DFT results

copper diffusion along the coincidence-site-lattice interface between rhodium (111) and titanium-terminated TiN(111), periodic interface cell with 16:13 surface cells, 13.9° between the lattices, TiN strain -0.4% × -0.4% by PBEsol (remark: the same calculation in r2SCAN missed its lab check; an idealized interface; metastable, as the host can rebuild around the defect) -> energy of the pair of substitutional Cu and a vacancy on Rh sites above the most stable state of Cu there 1.48 eV